rev-vdW-DF2 run on Al(N(CH3)2)(acac) adsorbed on Al-terminated RuAl(100), acac: acetylacetonate finished: shortest Al_ads–Al_surf distance = 2.50 Å, nearest-neighbour Al_ads–Ru_surf distance = 2.56 Å, nearest-neighbour C_ads–Al_surf distance = 2.22 Å, nearest-neighbour O_ads–Al_surf distance = 1.88 Å, nearest-neighbour N_ads–Al_surf distance = 2.14 Å, largest C-C bond length inside the adsorbate = 1.52 Å
dielectric-dependent range-separated hybrid r²SCAN run on Nb_Mo-V_S defect pair in a free-standing 2H-MoS2 monolayer (remark: such values missed their lab check) finished: E(+/0) - E_VBM = 0.12 eV, E_CBM - E(+/0) = 2.64 eV, (+1/0) charge transition level relative to the vacuum level = -6.54 eV, E(0/-) - E_VBM = 1.13 eV, E_CBM - E(0/-) = 1.62 eV, (0/-1) charge transition level relative to the vacuum level = -5.53 eV